First-principles data

When the reaction 2 Ti(N(CH3)2)2Cl2(g) + 2 SiH4(g) → TiSi2(s) + TiCl4(g) + 4 CH3NCH2(g) + 6 H2(g) is calculated with r2SCAN+rVV10//rev-vdW-DF2 (remark: this method missed its lab check, putting depositions too far uphill), the electronic reaction energy is 6.26 eV, the reaction free energy with each gas at 1 bar (200 °C) is 1.26 eV, the reaction free energy with each gas at 1 bar (300 °C) is 0.39 eV and the reaction free energy with each gas at 1 bar (400 °C) is -0.49 eV.